Crystal; Symmetry; System; Theory; Remark; E_surf [J m-2]; measured
defect chalcopyrite HgAl2Te4(102) slab; -; -; r2SCAN+rVV10; -; 0.51; -
NaGeBO4(101) slab; I-4, tetragonal; -; DFT (r2SCAN); may be polar; 0.98; -
Zr5CuBi3(21-30) slab; P63/mcm, hexagonal; -; r2SCAN+rVV10; -; 1.43; -
ordered Mg0.75Cd0.25O(110) slab; Pmn21, orthorhombic; -; r2SCAN+rVV10; -; 1.49; -
RbReO4; I41/a; (114) surface; r2SCAN+rVV10; -; 0.32; -
PbPdBr6(11-1) slab; C2/c, monoclinic; -; DFT (r2SCAN); -; 0.13; -
scheelite-type YVO4; I41/a; (114) surface; DFT (r2SCAN); -; 1.00; -
Mn2Ni5Ge(031) slab; Pbam, orthorhombic; -; DFT (r2SCAN); -; 1.97; -
Na2HfSi2O7; P-1; (001) surface; DFT (r2SCAN); -; 1.03; -
BaIn4Se7(001) slab; Pc, monoclinic; -; r2SCAN+rVV10; may be polar; 0.45; -
Pb2PoTe; R-3m; (10-14) surface; r2SCAN+rVV10; -; 0.34; -
Na3Sr2TaO6(010) slab; Fddd, orthorhombic; -; DFT (r2SCAN); -; 0.68; -
MoCoB2; Pnma; (112) surface; DFT (r2SCAN); -; 2.81; -
In2Ga; C2/m; (111) surface; r2SCAN+rVV10; perhaps lowered by a distortion; 0.53; -
bcc Fe(411) slab; Im-3m, cubic; -; DFT (r2SCAN); -; 2.58; Fe (Im-3m): mean surface energy 2.1 J/m² (generally measured just below the melting point)
AgSnTe2(100) slab; P4/mmm, tetragonal; -; r2SCAN+rVV10; -; 0.46; -